Simulation summary

Task: estimate the DFT-PBE result for MgPdAuIn (space group P4/nmm).
Answer: formation energy -0.54 eV per atom

Q: What does r²SCAN+rVV10 give for Ba3Se2F2 (space group R-3m)?
A: The formation energy is -3.15 eV per atom.

Task: estimate the r²SCAN+rVV10 result for Na2WS4 (space group I-42m).
Answer: formation energy -0.94 eV per atom

Task: estimate the DFT-PBE result for La2ThN3 (space group P-3m1).
Answer: formation energy -1.43 eV per atom

Task: estimate the DFT (LDA) result for CeIr2B2 (space group I4/mmm).
Answer: formation energy -0.60 eV per atom

Task: estimate the r²SCAN+rVV10 result for TaO2Cl (tantalum dioxychloride) (space group Cmcm).
Answer: formation energy -2.69 eV per atom

Q: What does DFT-r2SCAN give for SrAlSiN3 (space group Cc)?
A: The formation energy is -1.47 eV per atom.

Task: estimate the r²SCAN+rVV10 result for NaSr4N2I3 (space group R-3m).
Answer: formation energy -1.35 eV per atom

Task: estimate the DFT-r2SCAN result for PaNiSb2 (space group P4/nmm).
Answer: formation energy -0.58 eV per atom

Q: What does DFT-r2SCAN give for NdRuSi2 (space group P21/m)?
A: The formation energy is -0.89 eV per atom.

Task: estimate the r²SCAN+D4 result for YHS (space group P213).
Answer: formation energy -1.67 eV per atom

Task: estimate the HSE06+D3 result for MoSI (space group F-43m).
Answer: formation energy -0.72 eV per atom

Q: What does DFT-r2SCAN give for Tl2MgCl4 (space group I4/mmm)?
A: The formation energy is -1.61 eV per atom.

Q: What does r²SCAN+rVV10 give for Cu4ZrS4 (space group P-43m)?
A: The formation energy is -0.68 eV per atom.

Q: What does DFT-r2SCAN give for LuPt2Si2 (space group P4/nmm)?
A: The formation energy is -1.08 eV per atom.

Task: estimate the DFT-r2SCAN result for BaTiN2 (space group P4/nmm).
Answer: formation energy -1.52 eV per atom